Simulation summary

- K2Mg5Pb3 [I4/mmm]: DFT-r2SCAN interband ε_2 at 3 eV 23, interband ε_2 at 5 eV 1.7
- YRh4Al3 [R-3m]: DFT-r2SCAN interband ε_2 at 0.5 eV 22, interband ε_2 at 0.75 eV 24, interband ε_2 at 1 eV 31, interband ε_2 at 1.25 eV 34, interband ε_2 at 1.5 eV 27, interband ε_2 at 2 eV 17